Calculated properties

Compound, Space group, System, Theory, Remark, Volume [Å³/atom]
Ta3Mn2, "R-3m, no. 166", -, DFT (PBEsol), -, 14.7
Lu2CuAl3, "P3m1, no. 156", -, SG4, -, 18.9
MoZn2Al, "P4/mmm, no. 123", -, r2SCAN meta-GGA, -, 14.2
ordered Cd0.6Zn0.4Se0.4Te0.6, "R3m, no. 160", -, HISS, -, 29.7
La2Pb2SO3Cl2, "Pm, no. 6", -, DFT (PBEsol), -, 23.2
ordered Rb0.5K0.5CuO, "Amm2, no. 38", -, MACE-MPA-0 (machine-learned potential), -, 23.3
ordered Mg0.4Cd0.6S0.6Se0.4, "R3m, no. 160", "biaxial ε_∥ = +3%, (0001) plane", BLYP, -, 28.3
Ba2RuZnO6, "Fm-3m, no. 225", under uniaxial strain of +1% in the [111] direction, CHGNet 0.3.0 (machine-learned potential), not the ground state, 13.7